Computed values

formula, space group, theory, remark, formation energy [eV per atom]
TaMo3CN, Cm, SCAN, doubtful: it includes the strain energy of another functional's geometry, -0.27
BaScNiF7, C2/c, PBE+U, -, -3.64
NdRuO3, Pm-3m, DFT (PBE), -, -1.89
CdCu3S4, P3m1, LAK, doubtful: it includes the strain energy of another functional's geometry, -0.41
MnZrO3, R-3, DFT (PBEsol), -, -2.59
In5GaP3As3, Cm, WC, doubtful: it includes the strain energy of another functional's geometry, -0.23
Ni2CuIn, F-43m, AM05, doubtful: it includes the strain energy of another functional's geometry, -0.01
MoVS2Se2, P3m1, DFT-LDA, doubtful: it includes the strain energy of another functional's geometry, -0.90